Simulation summary

| Formula | Space group | Method | Result |
|---|---|---|---|
| Pt3NbTi2 | Imma, orthorhombic | PET-OMat-S (machine-learned potential) | shear modulus (Hill average) 87.29 GPa; Young's modulus (Hill average) 228.2 GPa; Poisson's ratio (Hill average) 0.307; longitudinal speed of sound in a polycrystal 4.818 km/s; transverse speed of sound in a polycrystal 2.541 km/s; elastic Debye temperature 336.8 K |
| davemaoite (calcium metasilicate) | Pm-3m, cubic | rigid-ion Morse (force field) | shear modulus (Hill average) 116.5 GPa; Young's modulus (Hill average) 299.8 GPa; elastic constant C11 302.5 GPa; elastic constant C12 200.6 GPa; elastic constant C44 200.5 GPa; Poisson's ratio (Hill average) 0.287 |
| ZrO2I2 | P-1, triclinic | SevenNet-l3i5+D3(BJ) (machine-learned potential) | shear modulus (Hill average) 8.57 GPa; Young's modulus (Hill average) 22.61 GPa; highest zone-centre vibration of the computed cell 985.7 cm⁻¹; Poisson's ratio (Hill average) 0.319 |
| GaAuAg2F6 | C2/m, monoclinic | SevenNet-l3i5 (machine-learned potential) | shear modulus (Hill average) 13.44 GPa; Young's modulus (Hill average) 36.42 GPa; Poisson's ratio (Hill average) 0.355; longitudinal speed of sound in a polycrystal 3.029 km/s; transverse speed of sound in a polycrystal 1.438 km/s; elastic Debye temperature 194.3 K |
| Cd3ZnSSe2Te | Amm2, orthorhombic | PET-OMAD-S (machine-learned potential) | shear modulus (Hill average) 16.83 GPa; Young's modulus (Hill average) 45.38 GPa; highest zone-centre vibration of the computed cell 244.0 cm⁻¹; energy of mixing from Cd4SSe2Te and Zn4SSe2Te in the Amm2 structure 38.56 meV/atom; Poisson's ratio (Hill average) 0.348; longitudinal speed of sound in a polycrystal 3.621 km/s |
| Sn3Mn2O8 | C2/m, monoclinic | MACE-MPA-0 (machine-learned potential) | shear modulus (Hill average) 37.23 GPa; Young's modulus (Hill average) 100.7 GPa; Poisson's ratio (Hill average) 0.352; longitudinal speed of sound in a polycrystal 5.382 km/s; transverse speed of sound in a polycrystal 2.572 km/s; elastic Debye temperature 361.9 K |
| AgCuLi2Sr2O4 | C2, monoclinic | SevenNet-0 (machine-learned potential) | shear modulus (Hill average) 24.96 GPa; Young's modulus (Hill average) 65.49 GPa; highest zone-centre vibration of the computed cell 691.5 cm⁻¹; energy of mixing from SrLiCuO2 and SrLiAgO2 in the P-4m2 structure -7.125 meV/atom; Poisson's ratio (Hill average) 0.312; longitudinal speed of sound in a polycrystal 4.421 km/s |
| Nb2BAs | P6_3/mmc, hexagonal | SevenNet-0 (machine-learned potential) | shear modulus (Hill average) 45.64 GPa; Young's modulus (Hill average) 126.9 GPa; elastic constant C11 243.5 GPa; elastic constant C12 180.2 GPa; elastic constant C13 153.1 GPa; elastic constant C33 280.3 GPa |
| Al3In5O12 | Imm2 | SevenNet-0 (machine-learned potential) | shear modulus (Hill average) 40.74 GPa; Young's modulus (Hill average) 111.7 GPa; highest zone-centre vibration of the computed cell 795.8 cm⁻¹; Poisson's ratio (Hill average) 0.371; longitudinal speed of sound in a polycrystal 5.857 km/s; transverse speed of sound in a polycrystal 2.651 km/s |
| Pt4PdYb | Cmmm, orthorhombic | SevenNet-0 (machine-learned potential) | shear modulus (Hill average) 51.04 GPa; Young's modulus (Hill average) 137.8 GPa; highest zone-centre vibration of the computed cell 240.1 cm⁻¹; Poisson's ratio (Hill average) 0.350; longitudinal speed of sound in a polycrystal 3.714 km/s; transverse speed of sound in a polycrystal 1.784 km/s |
| Sn2Cu3Pd4 | C2/m, monoclinic | PET-MAD-S 1.6 (machine-learned potential) | shear modulus (Hill average) 26.88 GPa; Young's modulus (Hill average) 75.28 GPa; Poisson's ratio (Hill average) 0.400; longitudinal speed of sound in a polycrystal 3.928 km/s; transverse speed of sound in a polycrystal 1.601 km/s; elastic Debye temperature 218.7 K |
| Ru5Co4Ni | P4/m | MACE-MPA-0 (machine-learned potential) | shear modulus (Hill average) 140.5 GPa; Young's modulus (Hill average) 357.6 GPa; elastic constant C11 425.8 GPa; elastic constant C12 167.5 GPa; elastic constant C13 195.9 GPa; elastic constant C33 388.1 GPa |
| Ca4Mg2CoRh3 | C2 | MACE-MPA-0 (machine-learned potential) | shear modulus (Hill average) 24.53 GPa; Young's modulus (Hill average) 63.70 GPa; highest zone-centre vibration of the computed cell 266.5 cm⁻¹; energy of mixing from Ca2MgRh2 and Ca2MgCo2 in the Immm structure 8.857 meV/atom; Poisson's ratio (Hill average) 0.298; longitudinal speed of sound in a polycrystal 4.435 km/s |
| In4Au8BiSb3 | Fmm2 | PET-OMat-S (machine-learned potential) | shear modulus (Hill average) 13.71 GPa; Young's modulus (Hill average) 38.53 GPa; highest zone-centre vibration of the computed cell 158.7 cm⁻¹; energy of mixing from InAu2Bi and InAu2Sb in the Pmma structure -1.906 meV/atom; Poisson's ratio (Hill average) 0.405; longitudinal speed of sound in a polycrystal 2.767 km/s |
| ZnPdNiLa2 | Cm, monoclinic | MACE-MPA-0 (machine-learned potential) | shear modulus (Hill average) 18.24 GPa; Young's modulus (Hill average) 50.06 GPa; energy of mixing from La2Ni2Zn and La2Pd2Zn in the Immm structure 0.801 meV/atom; Poisson's ratio (Hill average) 0.372; longitudinal speed of sound in a polycrystal 3.425 km/s; transverse speed of sound in a polycrystal 1.545 km/s |
| Sn3P2Se6 | P-3 | DFT (r2SCAN) | shear modulus (Hill average) 11.10 GPa; Young's modulus (Hill average) 30.09 GPa; elastic constant C11 50.28 GPa; elastic constant C12 34.52 GPa; elastic constant C13 22.33 GPa; elastic constant C33 53.71 GPa |